{"compound": "TaNbSn", "space_group": "I4mm", "system": "(100) surface, 7.0 Å film", "method": "HISS+SOC", "theoretical band gap [eV]": 0.00}
{"compound": "InGaAlP3", "space_group": "Cc", "system": "neutral missing Al atom (VAl), 36-atom simulation cell, with respect to the elemental phases", "method": "r²SCAN+D4", "defect formation energy [eV]": 5.33}
{"compound": "aragonite CaCO3", "space_group": "Pnma", "system": "(001) surface, 4.0 Å film", "method": "PET-OMat-S (machine-learned potential)", "surface energy [J/m²]": 0.53, "experiment": "CaCO3 (R-3c): surface energy = 0.23 J/m² (single crystal, 298 K)"}
{"compound": "(110)-oriented MgTaNi2 surface", "space_group": "P4/mmm", "system": "t_film = 4.3 Å", "method": "r²SCAN+rVV10", "density of states within about 0.2 eV of the Fermi level [states/eV per atom]": 0.762}
{"compound": "CaHg2", "space_group": "P6/mmm", "system": "neutral missing Hg atom (VHg), 36-atom simulation cell, Hg-rich chemical potentials", "method": "GGA-PBEsol", "defect formation energy [eV]": 1.30}
{"compound": "(110)-oriented LaZnSi surface", "space_group": "I41md", "system": "t_film = 4.5 Å", "method": "GGA-PBEsol", "work function [eV]": 3.18}
{"compound": "(10-10)-oriented Sc6PtTe2 surface", "space_group": "P-62m", "system": "t_film = 6.7 Å", "method": "HSE06 hybrid DFT", "density of states within about 0.2 eV of the Fermi level [states/eV per atom]": 0.715}
{"compound": "Ba2Y2O5", "space_group": "C2/m", "system": "(010) surface, 6.4 Å film", "method": "HSE12", "electron affinity [eV]": 0.92}
{"compound": "(110)-oriented L21 TaNi2Ga surface", "system": "t_film = 8.4 Å", "method": "r2SCAN meta-GGA", "mean distance to the nearest neighbour [Å]": 2.480, "distance between the film's outermost nuclei [Å]": 6.376, "shortest distance between two atoms [Å]": 2.457}
{"compound": "(110)-oriented LaTeO4F surface", "space_group": "C2/m", "system": "t_film = 11.8 Å", "method": "SevenNet-0 (machine-learned potential)", "surface energy [J/m²]": 0.36}
{"compound": "CoCu2Al4", "space_group": "C2/m", "system": "Ag atom occupying a Cu lattice site (AgCu), on 1 of 10 sublattice sites", "method": "HSE06 hybrid DFT", "density of states within about 0.4 eV of the Fermi level [states/eV per atom]": 0.314}
{"compound": "Sr3IrN3", "space_group": "P63/m", "system": "(0001) surface, 5.2 Å film", "method": "HSE06 hybrid DFT", "remark": "doubtful: it includes the strain energy of another functional's geometry", "surface energy [J/m²]": 0.69}
{"compound": "A15 Nb3Ge", "method": "r2SCAN meta-GGA", "energy of formation [eV per atom]": -0.34}
{"compound": "Sn2GeS2Se4", "system": "Bi atom occupying a Sn lattice site (BiSn) in a sheet, x_Bi = 25%", "method": "MS2", "remark": "doubtful", "net spin moment of the cell [μB]": 0.333, "largest spin moment on one atom [μB]": 0.043}
{"compound": "ordered Sr0.5Ca0.5RhGe", "space_group": "P4mm", "system": "Pb atom occupying a Ge lattice site (PbGe) (site 2 of 2), x_Pb = 12.5%", "method": "r2SCAN meta-GGA", "density of states within about 0.4 eV of the Fermi level [states/eV per atom]": 0.581}
{"compound": "InGaZnO4", "space_group": "R3m", "system": "Au atom occupying an In lattice site (AuIn), on 1 of 4 sublattice sites", "method": "AK13", "net spin moment of the cell [μB]": 1.998, "largest spin moment on one atom [μB]": 0.860}